amorphous Ru72Ta18C10, melt-quenched by r2SCAN on PBEsol geometries (remark: a learned potential made the glass) -> rough share of the projected density of states at the Fermi level (on Ru) 88 %, rough share of the projected density of states at the Fermi level (on Ta) 11 %, rough share of the projected density of states at the Fermi level (on C) 1 %
TiSi2 [Fddd], randomly placed V atoms on Ti sites, 11.9 per 100 lattice sites, or 36% of the Ti sites by r2SCAN on PBEsol geometries -> rough share of the projected density of states at the Fermi level (on Ti) 46 %, rough share of the projected density of states at the Fermi level (on Si) 14 %, rough share of the projected density of states at the Fermi level (on V) 40 %
NiAl [Pm3̄m, no. 221], randomly distributed Ru_Ni substitutional defects, defect-to-lattice-site ratio 6.1:100, corresponding to 12% of the nickel positions by r2SCAN on PBEsol geometries -> rough share of the projected density of states at the Fermi level (on Ni) 80 %, rough share of the projected density of states at the Fermi level (on Al) 7 %, rough share of the projected density of states at the Fermi level (on Ru) 14 %
amorphous Ta72Si18N10, melt-quenched by r2SCAN on PBEsol geometries (remark: a learned potential made the glass) -> rough share of the projected density of states at the Fermi level (on Ta) 97 %, rough share of the projected density of states at the Fermi level (on Si) 2 %, rough share of the projected density of states at the Fermi level (on N) 1 %
Al₃Sc [Pm3̄m, no. 221], randomly distributed Ni_Al substitutional defects, defect-to-lattice-site ratio 2.9:100, corresponding to 4% of the aluminum positions by r2SCAN on PBEsol geometries -> rough share of the projected density of states at the Fermi level (on Sc) 65 %, rough share of the projected density of states at the Fermi level (on Al) 24 %, rough share of the projected density of states at the Fermi level (on Ni) 11 %
amorphous Mo₃₆Si₂₄O₄₀ (a-Mo₃₆Si₂₄O₄₀), from a melt-quench simulation by r2SCAN on PBEsol geometries (remark: its elements have begun to separate, so it may depend on the cell's size; a learned potential made the glass) -> rough share of the projected density of states at the Fermi level (on Mo) 93 %, rough share of the projected density of states at the Fermi level (on Si) 3 %, rough share of the projected density of states at the Fermi level (on O) 5 %
amorphous Ti45C30N25, melt-quenched by r2SCAN on PBEsol geometries (remark: some light atoms bonded to each other; a learned potential made the glass) -> rough share of the projected density of states at the Fermi level (on Ti) 88 %, rough share of the projected density of states at the Fermi level (on C) 7 %, rough share of the projected density of states at the Fermi level (on N) 5 %
amorphous Ti₃₀Al₄₅N₂₅ (a-Ti₃₀Al₄₅N₂₅), from a melt-quench simulation by r2SCAN on PBEsol geometries (remark: its elements have begun to separate, so it may depend on the cell's size; a learned potential made the glass) -> rough share of the projected density of states at the Fermi level (on Ti) 83 %, rough share of the projected density of states at the Fermi level (on Al) 10 %, rough share of the projected density of states at the Fermi level (on N) 7 %
Ru [P6₃/mmc, no. 194], randomly distributed Zn_Ru substitutional defects, 6.2 defects per 100 lattice sites by r2SCAN on PBEsol geometries -> rough share of the projected density of states at the Fermi level (on Ru) 99 %, rough share of the projected density of states at the Fermi level (on Zn) 1 %